Computed values

Q: What does PET-OMat-S (machine-learned potential) give for an ordered Ta0.5Nb0.5As0.5P0.5(010) slab (space group Imm2) (5.1-Å-thick slab)?
A: The surface energy σ is 2.38 J m-2.

Task: estimate the PBE+D3(BJ) result for a tellurium-I(10-11) slab (14.8-Å-thick slab) (remark: doubtful: it includes the strain energy of another functional's geometry).
Answer: surface energy σ 0.90 J m-2

Q: What does GGA-PBEsol give for a Hf4CN(010) slab (space group Cmmm) (11.3-Å-thick slab)?
A: The surface energy σ is 2.36 J m-2.

Task: estimate the WC result for a rutile-type magnesium difluoride(001) slab (7.7-Å-thick slab) (remark: doubtful: it includes the strain energy of another functional's geometry).
Answer: surface energy σ 1.02 J m-2

Task: estimate the vdW-DF-cx result for a Hf5Zr(11-20) slab (space group P-6m2) (9.5-Å-thick slab) (remark: doubtful: it includes the strain energy of another functional's geometry).
Answer: surface energy σ 2.23 J m-2

Task: estimate the r²SCAN result for the (11-20) surface of TlInS2-II (space group R-3m) (7.7 Å film) (remark: doubtful: it includes the strain energy of another functional's geometry).
Answer: surface energy σ 0.28 J m-2

Task: estimate the PW91 result for an Al2NP(11-20) slab (space group R3m) (8.6-Å-thick slab).
Answer: surface energy σ 0.53 J m-2

Q: What does GGA-PBEsol give for a CoNiSi4(11-20) slab (space group R-3m) (7.5-Å-thick slab)?
A: The surface energy σ is 1.76 J m-2.

Task: estimate the GGA-PBEsol result for an ordered Ga0.5Al0.5P(11-20) slab (space group P3m1) (11.5-Å-thick slab) (remark: doubtful: it includes the strain energy of another functional's geometry).
Answer: surface energy σ 0.85 J m-2

Q: What does SevenNet-0 (machine-learned potential) give for an ordered Hf0.5Zr0.25Ti0.25O2(010) slab (space group Cmm2) (6.8-Å-thick slab)?
A: The surface energy σ is 0.64 J m-2.

Q: What does GGA-PBE give for a L12 Pd3Sn(111) slab (11.5-Å-thick slab) (remark: doubtful: it includes the strain energy of another functional's geometry)?
A: The surface energy σ is 1.09 J m-2.

Task: estimate the GGA-PBE result for a Hg3Li(0001) slab (space group P63/mmc) (7.2-Å-thick slab) (remark: doubtful).
Answer: surface energy σ 0.35 J m-2

Q: What does GGA-PBE give for a CaLi2(100) slab (space group I4/mmm) (13.3-Å-thick slab) (remark: doubtful: it includes the strain energy of another functional's geometry)?
A: The surface energy σ is 0.50 J m-2.

Q: What does GGA-PBEsol give for a cesium dichloroiodate(10-10) slab (space group R-3m) (5.4-Å-thick slab)?
A: The surface energy σ is 0.10 J m-2.

Q: What does MACE-MPA-0 (machine-learned potential) give for the (001) surface of Ti3CN2 (space group Immm) (13.5 Å film)?
A: The surface energy σ is 2.74 J m-2.

Q: What does PET-OMAD-S (machine-learned potential) give for a beta-cristobalite silicon(IV) oxide(110) slab (space group I-42d) (8.9-Å-thick slab)?
A: The surface energy σ is 2.00 J m-2.
Experiment gives SiO2 (amorphous) a mean surface energy of 0.259 J/m² (296 K, heat of solution).